Computed values

## Lu2InSn3O6 [C2/m], -3% biaxial (010) strain at constant perpendicular cell length
HSE06 results
density of states within about 0.4 eV of the Fermi level: 0.109 states/eV per atom
energy relative to the unstrained cell: 28.61 meV/atom
mean in-plane stress, positive in tension: -10.15 GPa

## LiNaGa2S4 [I-4]
evGW@r²SCAN results
theoretical band gap: 5.24 eV

## Ga3In2Bi5 [I-4m2], biaxially strained by +1.6% in the (100) plane
r2SCAN results
volume: 35.3 Å³ per atom

## BaCdS2O8 [R-3]
r2SCAN results
volume: 13.6 Å³ per atom

## RaMgAsH [P3m1]
PBEsol results
lowest optical phonon at the zone centre (negative if imaginary): 88.69 cm⁻¹
mean electronic relative permittivity: 8.514
long-wavelength refractive index (mean over directions): 2.918

## LiScTe2 [P-3m1]
GAM results
remark: without LO-TO splitting
highest zone-center phonon frequency: 272 cm⁻¹

## TiTaWAl [F-43m]
PET-MAD-S 1.6 (machine-learned potential) results
longitudinal speed of sound in a polycrystal: 4.551 km/s
transverse speed of sound in a polycrystal: 2.263 km/s
elastic Debye temperature: 297.5 K

## L21 ZrRu2Sn, biaxially strained by -0.5% in the (001) plane
LDA results
density of states within about 0.2 eV of the Fermi level: 0.116 states/eV per atom

## SrCuSi [P63/mmc]
r²SCAN-L results
formation energy: -0.38 eV per atom

## WMoRu4Ir2 [Amm2]
HSE06 results
remark: doubtful: it includes the strain energy of another functional's geometry
formation energy: -0.29 eV per atom

## B6P2AsSb3 [P3m1]
HISS results
mean electron effective mass: 0.36 electron masses

## MgYAl4 [Immm]
PBEsol results
lowest optical phonon at the zone centre (negative if imaginary): 28.35 cm⁻¹
electron-phonon coupling constant λ: 0.341
electrons' mean free path at 300 K: 10.81 nm

## Mg2HgSTe2 [Imm2]
PBEsol results
remark: doubtful
mean electronic relative permittivity: 7.146
long-wavelength refractive index (mean over directions): 2.673

## LaIrGa3 [I4mm]
MACE-MPA-0 (machine-learned potential) results
formation energy: -0.68 eV per atom

## SiB [R3m]
r2SCAN results
density: 3.176 g/cm³
mean distance to the nearest neighbour: 1.943 Å
lattice constant a: 2.961 Å
lattice constant c: 16.07 Å
mean distance from the Si site to its first shell of neighbours: 2.299 Å

## PdIn6 [P4/mmm]
HSE06 results
theoretical band gap: 0.00 eV